At the r2SCAN level, a substitutional carbon impurity at the aluminum site in Al3 As4 In1 in P-43m (chemically ordered alloy) shows a distance from the C atom to its nearest neighbour, As (charge -2) of 1.97 Å and a displacement of the C atom from the lattice site (charge -2) of 1.63 Å.

According to r2SCAN+rVV10, interstitial C in α-As2Te3 in C2/m (remark: this charge state isn't settled) has a distance from the C atom to its nearest neighbour, As (charge -2) of 1.94 Å.